Computed values

Formula, Case, Functional, Remark, "E_B(Ni 2p3/2) (E_F = 0, calibrated to one experimental line) [eV]", ΔE_B(Ni 2p3/2) relative to the substrate line [eV], Initial-state contribution to the Ni 2p3/2 core-level shift relative to the substrate peak [eV], Ni 2p3/2 final-state shift vs. the substrate line [eV]
NiAl(110) (clean surface), "surface Ni atom (bonded to 6 Al and 4 Ni, and to C of the adsorbate; level with the adsorbate-free surface's top heavy atom) beside reacted CO2 (split into O (on Al and Ni) and CO (on Ni)), surface coverage 1.08 nm⁻²", r²SCAN ΔSCF on r²SCAN+rVV10 geometries, "its lab check passed, but had no case like this; other products may be lower", 853.71, 0.84, 0.83, 0.01